bond scission in Si₃H₈* to give SiH₃SiH₂* and SiH₃* on Si-terminated TaSi₂(101̄2) with a pre-existing F adlayer of 15.7 atoms per nm², periodic surface cell of 1.53 square nanometres
functional: harmonic transition-state theory on optB88-vdW//rev-vdW-DF2
remark: the same calculation in rev-vdW-DF2 missed its lab check on clean surfaces' barriers; the surface itself rearranges; the layer rearranges into a lower form than its reference; an adsorbed state may be short-lived; it may split as it lands; the layer has a lower arrangement that the search missed; counts from the reactant's rearranged layer; the search may have missed a lower arrangement of the layer; may include a further rebuilding of the surface; no saddle, and the path may rise further
log10(k_1/s⁻¹), forward step, T = 200 °C: -12.8
log10(k_1/s⁻¹), forward step, T = 300 °C: -8.0
log10(k_1/s⁻¹), forward step, T = 400 °C: -4.7